Simulation summary

Within one-shot HSE06 on r2SCAN+rVV10 orbitals and geometries, an unsupported 6-cation-layer (100) slab cleaved from ferroelectric o-Hf₀.₅Zr₀.₅O₂ (Pca21) (polar axis c, Hf and Zr in alternate planes, 1×2 cell, bare, doped with 1 La for Hf and 1 F for O per 51 Å² cell, dopants in the outermost cation layer at the face with the lower vacuum level before doping) (remark: the same calculation in r2SCAN+rVV10 missed its lab check; the doped film is only metastable) is found to have an E_seg vs. slab center (negative favors segregation) of -2.215 eV per La.
Within RPBE on r2SCAN geometries, Ga migration by the vacancy mechanism in NbSi2 (space group P6222) (on Si's site, paired with a vacancy of Si) (remark: not checked against measurements) is found to have a solute–vacancy binding enthalpy at 0 K (positive when the pair is bound) of 0.05 eV.
N on O's site (2.0 Å into the amorphous ZrO2 from the electrode's outer plane; nearest its centre are N at 0.0 Å, Ti at 1.8 Å and Zr at 2.1 Å) in a stack of TiN(001)/a-ZrO₂/TiN(001) MIM structure with 5.2 added oxygen atoms per nm² was studied in PBEsol on r2SCAN geometries (remark: atoms' shifts narrowly missed their lab check; one small model of the interface), where its defect-induced initial-state Ti 2p core-level shift for one atom 1.8 Å from the defect center equals -0.84 eV, its defect-induced initial-state Zr 3d core-level shift for one atom 2.1 Å from the defect center equals -0.38 eV, its defect-induced initial-state Zr 3d core-level shift for one atom 2.2 Å from the defect center equals -0.31 eV, its defect-induced initial-state O 1s core-level shift for one atom 2.6 Å from the defect center equals -0.08 eV, its defect-induced initial-state O 1s core-level shift for one atom 2.8 Å from the defect center equals -0.08 eV and its defect-induced initial-state O 1s core-level shift for one atom 2.9 Å from the defect center equals -0.07 eV.
An O atom (bonded to 3 In and 1 Zn at 2.02 to 2.33 Å) in amorphous In-Ga-Zn-O (In:Ga:Zn = 10:1:1) (defect-free, quenched sample 5) was studied in r2SCAN with semicore states (remark: such values missed their lab check; a learned potential made the glass), where its electric quadrupole coupling constant C_Q of the O-17 nucleus equals 2.21 MHz.
the monoanion [Ni(C₁₀H₁₃N₂O₈)]⁻ in water solution (distorted octahedral, triplet, ligand bound by 2 amine N and 4 carboxyl O, protonated at carboxyl O; ligand, in any protonation state: ethylenediaminetetraacetate) was studied in ωB97M-V/SMD//B3LYP-D4 with no outer waters, where its IAO charge on Ni equals 1.32 e, its intrinsic atomic orbital charge on the ethylenediaminetetraacetate ligand equals -2.32 e, its highest IAO charge on any H atom equals 0.441 e and its electron spin population at the nickel centre equals 1.72.
Within harmonic transition-state theory on rev-vdW-DF2, SiH₃N(CH₃)₂* → N(CH₃)₂* + SiH₃* on silicon-terminated C54-TiSi₂(111) with 8.8 preadsorbed Si atoms/nm² (1.36 nm² cell) (remark: this method missed its lab check on clean surfaces' barriers) is found to have a log10 of the forward rate constant in s⁻¹ at 200 °C of 6.1, a log10 of the forward rate constant in s⁻¹ at 300 °C of 7.1, a log10 of the forward rate constant in s⁻¹ at 400 °C of 7.9, a lg(k_rev/s⁻¹) at 300 °C, site-normalised, unit coverages of 3.2 and a log10 of the reactive sticking coefficient at 300 °C of -3.6.
gaseous ZnHPh (name: hydrido(phenyl)zinc) was studied in binary-encounter-Bethe (BEB) theory on G0W0 levels//ωB97X-D3(BJ) (remark: not checked against measurements), where its total electron ionization cross section at 70 eV equals 17.4 Å², its total electron ionization cross section at 100 eV equals 17.0 Å², its total electron ionization cross section at 200 eV equals 13.8 Å², its total electron ionization cross section at 500 eV equals 8.47 Å² and its total electron ionization cross section at 1000 eV equals 5.28 Å².
An O atom (bonded to 2 In and 1 Ga; 3.08 Å from the defect) at an O vacancy holding one H (charge -1; as H on metal; the missing O was bonded to 1 In, 1 Ga and 2 Zn; nearest metals Zn at 1.5 Å, Ga at 1.7 Å, Zn at 2.0 Å, In at 2.6 Å and Ga at 3.5 Å) in amorphous In-Ga-Zn oxide (In:Ga:Zn = 1:3:6) was studied in HSE06 on r2SCAN geometries (remark: such values missed their lab check; a learned potential made the glass; metals trap two of the electrons, and in HSE06 such forms are almost never as stable as charge +1), where its electric quadrupole coupling constant C_Q of the O-17 nucleus equals 2.20 MHz.
Cr incorporated on the Si sublattice (Cr_{Si}) in CoSi₂ (cobalt disilicide) (space group Fm3̄m) (rich limits set by the pure elements or spontaneous vacancies, ignoring other compounds) was studied in r2SCAN (remark: not checked against measurements), where its dissolution energy of Cr from bulk Cr (Co-rich) equals 0.29 eV and its dissolution energy of Cr from bulk Cr (Si-rich) equals 0.91 eV.
The band of the antisymmetric Si-O stretch of O bonded to two Si and Y (one mode per cell) at the reacting site before the step Y-O-H* + HfCl4 → Y-O-HfCl3* + HCl (earlier: YCp3 binds at O-H and loses Cp as CpH, then H2O replaces the grafted group's Cp with OH, releasing CpH (twice)) on α-cristobalite SiO2(101) with 4.9 single silanols per nm² (1.6 nm² cell) was studied in PBEsol (remark: not checked against measurements; one OH had gained or lost an atom beforehand, which the equation doesn't show), where its out-of-plane IR intensity per cell equals 12 km/mol.
Within r2SCAN+rVV10, an adsorbed Fe6 cluster on the basal plane of monolayer 1T-HfS₂ (lowest flat-lying form) (remark: its magnetic state differs between methods; the flat form isn't level) is found to have a minimum intra-cluster Fe-Fe bond length of 2.37 Å, a distance to the nearest surface S atom of 2.19 Å, a net Bader charge of the cluster of 2.04 e, a Hirshfeld-partitioned net spin moment on the supported cluster of 15.6 μB and a cluster adhesion energy referenced to the unrelaxed gas-phase cluster in its supported shape (positive means bound) of 8.57 eV.
Migration of the I interstitial in Ni (nickel) (space group Fm3̄m) (ferromagnetic, at rest I takes a site of Ni and pushes that atom out, under 1 bar of I2, as if the solution stayed dilute and no compound formed) was studied in r2SCAN + harmonic transition-state theory on rescaled RPBE geometries and vibrations (remark: not checked against measurements; the lowest interstitial has a host atom off its site, which may take a high barrier to reach; in the undisturbed crystal it would dissolve less, bind to vacancies more strongly and perhaps move faster; the small cell strains the interstitial, raising its energy; the small cell strains the saddle, raising its energy; this functional tends to overestimate metals' moments), where its log₁₀ of the permeability Φ (atoms m⁻¹ s⁻¹) at 100 °C equals -99.6, its log₁₀ of the permeability Φ (atoms m⁻¹ s⁻¹) at 400 °C equals -47.3 and its log₁₀ of the permeability Φ (atoms m⁻¹ s⁻¹) at 800 °C equals -22.9.